Simulation summary

When Pt_i in amorphous InGaZnO4 (in the +4 charge state, mean over the most stable site of each cell) is calculated with DFT-r2SCAN (remark: this method missed its lab check; a learned potential made the glass), the shortest interatomic distance from Pt is 1.99 Å.